1. Mo3Al (space group Pm-3n, no. 223), potassium at the aluminum position (K_Al): RPBE on r2SCAN geometries (remark: not checked against measurements) dissolution energy of K with elemental bulk K and Al as reference states 8.54 eV
2. a-GaZnO (Ga:Zn = 1:2), O atom (neighbours Ga at 1.81 Å (which has 4 O), Ga at 1.83 Å (4 O), Zn at 1.99 Å (4 O)), defect-free, quenched sample 1, 1 eV broadening, energy scale calibrated to ZnO's measured peak: LAK with a full core hole on r2SCAN geometries (remark: not checked against measurements; a learned potential made the glass) maximum cross-section σ_max of the 1st of 3 O K-edge absorption peaks 1.21 Mb, oxygen K-edge photoabsorption cross section at peak 2 of 3 0.91 Mb, O K-edge NEXAFS cross section at the 3rd of 3 maxima 0.33 Mb
3. amorphous-phase SrTiO3, reaction Ti-O + NH3 → Ti-NH2 + H-O of one molecule with one Ti-O bond, at one 1.77 Å bond picked for a low transition state, with the attacked Ti bonded to 5 O, and the leaving O to 1 Ti and 3 Sr at angles of 91°, 100° and 147° to the bond, in the product: r2SCAN+rVV10 (remark: a learned potential made the glass; other bonds change too; the attacked bond doesn't fully break) Bader charge on Ti at the site of attack 2.24 e, net Bader charge on the departing O -1.37 e, Bader charge of the molecule-derived N -1.44 e, net Bader charge on the transferring H 0.59 e
4. ZnSe:I (F-43m, N_I = 6.9×10²⁰ cm⁻³, 3.12% of Se sites), periodic array of neutral dopants, at the undoped r2SCAN lattice, no spin-orbit coupling: LAK on r2SCAN geometries (remark: not checked against measurements; the sampled k-points may miss some valleys) E_F − E_C (undoped host with the same number of electrons in jellium) 1.074 eV
5. Ga2O3 with an amorphous structure, O atom (bonded to 3 Ga; 2.93 Å from the defect) at an O vacancy (charge 0; the missing O was bonded to 3 Ga; nearest metals Ga at 1.4 Å, Ga at 1.6 Å, Ga at 2.3 Å, Ga at 3.1 Å and Ga at 3.6 Å): LAK on r2SCAN geometries (remark: such values missed their lab check; a learned potential made the glass) electric quadrupole coupling constant C_Q of the O-17 nucleus 6.06 MHz
6. MoN (space group Pnma), In migration by the vacancy mechanism, on Mo's site, paired with a vacancy of Mo, axes b < c < a: RPBE on r2SCAN geometries (remark: not checked against measurements; the perfect host can distort, which makes this less sure; a structure wasn't relaxed in its final electronic state; activation energies built on it missed their lab check) diffusion barrier along [010] 3.15 eV, upper bound on the migration barrier within the (100) plane 3.33 eV, upper-bound activation energy for migration in three dimensions 3.52 eV, maximum saddle-point energy of the dopant-moving jumps, with the lowest dopant–vacancy pair as zero 0.50 eV
7. Al_P in free-standing monolayer phosphorene: HSE (remark: such values missed their lab check) (0/-1) level relative to the valence band maximum 1.70 eV, (0/-1) level's depth below the conduction band minimum -0.10 eV, (0/-1) charge transition level relative to the vacuum level -3.76 eV
8. an O vacancy near the interface of orthorhombic Hf0.5Zr0.5O2(100) on amorphous Al2O3, 2.9 Å into the amorphous Al2O3 from interface 2, at a site bonded to 3 Al: HSE (remark: one site in one model; a metastable level; this method missed its lab check; includes rebonding) unrelaxed 0 → +1 transition level above the valence band of orthorhombic Hf0.5Zr0.5O2 2.43 eV, Franck-Condon relaxation energy in charge state +1 after the vertical transition from 0 1.47 eV, configuration coordinate displacement ΔQ for the +1/0 transition 11.4 amu^½ Å
9. dimerized Si(100)-(2×1) with one terminal Si-Cl bond per dimer atom, etch step (*Si)2(*SiCl)Si• + Cl2(g) → (*Si)2(*SiCl)SiCl + Cl(g) (the dangling bond taking Cl from Cl2), 1.18 nm² cell: r2SCAN+rVV10 (remark: not checked against measurements; a state is metallic, and so sensitive to the k-mesh; the by-product is still bonded) desorption energy of the gas-phase product 1.06 eV
10. anatase TiO2 (101) (bulk I41/amd, free-standing slab, 6 cation layers), 2×1 cell, bare, doped with 1 La for Ti and 1 F for O per 39 Å² cell, dopants in the middle layers: LDA on r2SCAN+rVV10 geometries (remark: not checked against measurements) solution energy (taking up hexagonal La2O3 and HF and giving off rutile TiO2 and H2O) 0.854 eV per La, magnitude of the dopant-induced change in the vacuum potential step across the slab 0.04 eV
11. RhAl (space group Pm-3m, no. 221), tin at the aluminum position (Sn_Al), rich limits set by the pure elements or spontaneous vacancies, ignoring other compounds: PBEsol on r2SCAN geometries (remark: not checked against measurements) solution energy of Sn under Rh-rich conditions, relative to bulk Sn 0.03 eV, solution energy of Sn under Al-rich conditions, relative to bulk Sn 1.96 eV
12. intermediate in the gas-phase ligand metathesis MoO2Cl2 + BBr3 → MoO2BrCl + BBr2Cl, singlet, with both the old and the new bonds: ωB97X-D3(BJ) Mo-Cl bond length (bond that breaks during the reaction) 2.58 Å, Mo-Cl MBO (bond broken on reaction) 0.53, B-Br bond length (bond that breaks during the reaction) 2.13 Å, B-Br MBO (bond broken on reaction) 0.75, d(Mo–Br) for the bond formed by the reaction 2.57 Å, bond order (Mayer) of the Mo–Br bond formed on going from reactants to products 0.69
13. TiO2(001) (anatase, hydroxylated, terminal OH at 4.7 nm⁻²), C atom (bonded to 3 H and C; one of 3 alike) of intact adsorbed NEt3, coverage 0.78 per nm²: r2SCAN on r2SCAN+rVV10 geometries (remark: the real surface's full reconstruction is left out; at best metastable, as a reacted form is lower) Q_Bader of C (ground state) 0.03 e, Bader charge on C in the core-hole state, including the charge of the hole -1.11 e, core-hole-induced increase in the adsorbate's Bader electron count (overestimates CT) 0.10, spread of the C 1s initial-state shifts across like atoms (highest minus lowest) 0.26 eV
14. the aqueous oxidation of the Si-Si bond of SiF3-SiH2SiH3 (a cluster model of silicon) by peracetic acid, 3 further explicit waters, etchant at 1 mol/L, multistep oxidation: ωB97M-V/SMD//B3LYP-D4 (remark: this method missed its lab check) gas-phase electronic contribution to ΔG‡ at 25 °C 83.4 kJ mol⁻¹, continuum solvation correction ΔΔG_solv to the free-energy barrier at 25 °C -91.5 kJ mol⁻¹, ZPE part of the Gibbs barrier (25 °C) 0.9 kJ mol⁻¹, finite-temperature enthalpy correction to the Gibbs free energy barrier (without ZPVE) at 25 °C -1.0 kJ mol⁻¹, −TΔS‡ at 25 °C 55.4 kJ mol⁻¹
15. TiN(111)/o-Hf0.5Zr0.5O2/TiN(111) heterostructure with extra O at an areal density of 5.6 nm⁻², Ti atom (bonded to 3 N at 2.00 to 2.18 Å, 3 O at 2.17 to 2.66 Å and 1 F at 2.41 Å; bonded to the added F; in the electrode's outer plane that the polarization points towards) at interstitial F (1.6 Å into the electrode from the electrode's outer plane that the polarization points towards) in a stack: r2SCAN ΔSCF (remark: atoms' shifts narrowly missed their lab check; one small model of the interface; the oxide has a head-to-head domain wall; includes a wider rearrangement of the stack; atoms move off their sites; the defect has rebonded away from its first site) E_B(Ti 2p, with defect) − E_B(Ti 2p, same atom without defect) 0.15 eV
16. gas-phase In(CH3)Cl2···Al(CH3)3 adduct formed prior to ligand exchange to In(CH3)2Cl and Al(CH3)2Cl, singlet: PBE0-D3(BJ)//ωB97X-D3(BJ) (remark: not checked against measurements) H(298 K) − ΣH(free reactants, 298 K) -36.8 kJ mol⁻¹